DFT results

Task: estimate the PBEsol result for monoclinic silver antimony sulfide (C2/c) (starting from the C2 structure).
Answer: E − E(C2/c) 0.010 meV per atom

Q: What does MACE-MPA-0 (machine-learned potential) give for AsS (F-43m) (remark: doubtful: it includes the strain energy of another functional's geometry)?
A: The E − E(C2/c) is 606.3 meV per atom.

Task: estimate the LAK result for bismuth dioxide (P4₂/mnm) (remark: doubtful: it includes the strain energy of another functional's geometry).
Answer: E − E(C2/c) 96.37 meV per atom

Task: estimate the LDA (VWN) result for Mg₂Al (Cmcm) (remark: doubtful: it includes the strain energy of another functional's geometry).
Answer: E − E(C2/c) 1.04 meV per atom

Q: What does r²SCAN give for antimony pentoxide (Cmmm)?
A: The E − E(C2/c) is 91.16 meV per atom.

Q: What does AM05 give for KAlTe₂ (I4/mcm) (remark: doubtful: it includes the strain energy of another functional's geometry)?
A: The E − E(C2/c) is -10.97 meV per atom.